V_Te[0] (site 2 of 2) in Mo4S3Se3Te2 (Pm, No. 6) (24-atom supercell) was studied in PBE+D3(BJ), where its mean outward displacement of first-shell atoms from the defect site equals -0.070 Å and its max. displacement of host atoms equals 0.129 Å.

Within r2SCAN meta-GGA, V_P[0] in In3GaPSb3 (Amm2, No. 38) (32-atom supercell) is found to have a mean outward displacement of first-shell atoms from the defect site of -0.242 Å and a max. displacement of host atoms of 0.518 Å.

Within PBE+D3(BJ), V_Nb[0] (next to 6 P) in NbPBr (P-6m2, No. 187) (-0.75% biaxial strain in the (0001) plane, 24-atom supercell) is found to have a mean outward displacement of first-shell atoms from the defect site of -0.557 Å and a max. displacement of host atoms of 0.588 Å.

Pt_Ti[0] in TiPt2Se6 (P-3m1, No. 164) (36-atom supercell) was studied in PBE+D3(BJ), where its mean outward displacement of first-shell atoms from the defect site equals -0.013 Å and its max. displacement of host atoms equals 0.228 Å.